crystal  space group  system  functional  remark  formation enthalpy [eV]
TiVGe2Si2  F222  neutral Ge vacancy, 36-atom cell, from the pure elements  PET-OMat-S (machine-learned potential)  -  1.24
LaPt2Si2  I4/mmm  neutral La interstitial, 25-atom cell, from the pure elements  BLYP  doubtful: it includes the strain energy of another functional's geometry  7.84
A15 Nb3Os  -  neutral Nb monovacancy, supercell size: 32 atoms, chemical potential limit: Nb-rich  SevenNet-0 (machine-learned potential)  -  2.60
Na2HgO2  I4/mmm  neutral interstitial Li, relative to the pure elements, supercell of 25 atoms  SevenNet-l3i5+D3(BJ) (machine-learned potential)  -  -1.34
β-Si3N4  P63/m  neutral O interstitial, 28-atom cell, Si-rich  SevenNet-l3i5 (machine-learned potential)  -  2.23
In5AlAs6  P1  neutral In-on-As antisite defect (site 5 of 6), relative to the pure elements, supercell of 24 atoms  PBEsol  doubtful: it includes the strain energy of another functional's geometry  1.93
Hf2Ge  I4/mcm  neutral Hf-on-Ge antisite defect, 24-atom supercell at -2% equibiaxial strain parallel to (001), Ge-rich growth conditions  PBE  -  4.75
Ga5AlP6  P3m1  neutral Ga-on-P antisite defect (site 2 of 6), relative to the pure elements, supercell of 36 atoms  PBE  -  2.43
ordered MoS0.5Te1.5  P3m1  neutral S-on-Mo antisite defect (next to 6 Te), relative to the pure elements, supercell of 24 atoms  rev-vdW-DF2  -  2.24
Zr2HfTiO8  Immm  neutral O vacancy (next to 1 Hf and 2 Zr), 36-atom cell, from the pure elements  PBE  doubtful: it includes the strain energy of another functional's geometry  6.56
Nb4CoP  P4/mcc  neutral Nb monovacancy, relative to the pure elements, supercell of 24 atoms  PBE  -  3.00
PtZn2  Fm-3m  neutral Zn monovacancy, supercell size: 24 atoms, chemical potential limit: Zn-rich  PBE  doubtful  1.67
MoTiSe2Te2  P3m1  neutral Te-on-Se antisite defect (next to 3 Mo), relative to the pure elements, supercell of 24 atoms  rev-vdW-DF2  -  0.51
SnTe2  I41/amd  neutral Sn monovacancy, supercell size: 24 atoms, chemical potential limit: Sn-rich  LDA  doubtful: it includes the strain energy of another functional's geometry  1.56
MoSeTe  -  neutral Mo-on-Se antisite defect in a sheet, relative to the pure elements, supercell of 36 atoms  MACE-MPA-0 (machine-learned potential)  -  3.73
Ga4AlAs5  Cm  neutral As interstitial, 30-atom cell, from the pure elements  PBE+rVV10L  doubtful: it includes the strain energy of another functional's geometry  3.73
MoSiC2  P63mc  neutral C vacancy (next to 3 Mo and 1 Si), 32-atom cell, from the pure elements  LDA  doubtful: it includes the strain energy of another functional's geometry  0.13
ordered Ga0.5Al0.5N  Pm  neutral Ga-on-Al antisite defect (site 2 of 4), relative to the pure elements, supercell of 32 atoms  PBEsol  -  1.79
SrCaCu2O4  P4/mmm  neutral O monovacancy, relative to the pure elements, supercell of 32 atoms  MACE-MPA-0 (machine-learned potential)  -  2.39
In3PAsSb  Cm  neutral In monovacancy (next to 2 As, 1 P and 1 Sb), relative to the pure elements, supercell of 36 atoms  r2SCAN  doubtful: it includes the strain energy of another functional's geometry  3.39
LiSiNO  Pca21  neutral N monovacancy, relative to the pure elements, supercell of 32 atoms  MACE-MPA-0 (machine-learned potential)  -  4.89
ordered W0.4Mo0.6N  P-6m2  neutral N monovacancy (next to 6 Mo), relative to the pure elements, supercell of 40 atoms  PBEsol  -  0.63
In3Ga4P5As2  Cm  neutral As-on-Ga antisite defect (site 2 of 4), relative to the pure elements, supercell of 28 atoms  PBEsol  doubtful: it includes the strain energy of another functional's geometry  2.22
W4MoS5Se5  Cm  neutral S-on-Se antisite defect (site 4 of 5), relative to the pure elements, supercell of 30 atoms  PBE+D3(BJ)  -  -0.59